Computed values

## Ti2NbSi2 (space group P4/mbm)
r2SCAN+SOC results
DOS near EF (about ±0.2 eV): 0.445 states/eV per atom

## GaAl2P2As (space group I-4m2)
PBEsol results
total (electronic + ionic) dielectric constant: 11.7

## Cu2SiSe2Te (space group Imm2), on the lattice of Cu2GeSe2Te
r2SCAN results
calculated band gap: 0.29 eV

## Zn2SSe (space group I4_1/amd), at 2 GPa
SevenNet-l3i5 (machine-learned potential) results
wavenumber of the lowest-lying optical phonon at the Brillouin zone centre (negative if imaginary): -63.47 cm^-1

## Cu2HgPbS4 (space group I-42m), +2% biaxial strain in the (001) plane
r2SCAN results
εzz (z normal to the (001) plane): -2.817 %

## Al2GaP3 (space group R3)
PBEsol results
wavenumber of the lowest-lying optical phonon at the Brillouin zone centre (negative if imaginary): 88.93 cm^-1
average high-frequency dielectric constant: 9.076
directionally averaged long-wavelength refractive index: 3.013
birefringence Δn (ne − no): 0.061

## ScAl2 (space group P6/mmm)
LDA results
DOS near EF (about ±0.2 eV): 0.368 states/eV per atom
mean Fermi speed: 5.664 10⁵ m/s

## HfNbC2 (space group R-3m), +1% biaxial strain in the (11-20) plane
PBEsol results
calculated band gap: 0.00 eV